Calculated properties

1. BeMg2TeSeS in Cm, #8: PBEsol energy of mixing from BeMg2Te2Se and BeMg2SeS2 in the Cm structure -16.76 meV/atom